Simulation summary

Formula & Case & Method & Remark & ²⁷Al isotropic hyperfine coupling constant [MHz] & Axial part b of the aluminum-27 hyperfine interaction (A∥ = A_iso + 2b) [MHz] \\
\hline
w-AlN & complex formed by a Ga-for-Al substitution and a C-for-N substitution (Ga_{Al}–C_{N}), charge +1, spin 1, about C1 symmetry, nucleus: Al with 3 N at 1.85 to 1.86 Å and 1 C at 2.09 Å, 2.09 Å from the atom with the most spin & r2SCAN on HSE06 geometries & the isotropic part lacks core polarization & -2.26 & 7.65 \\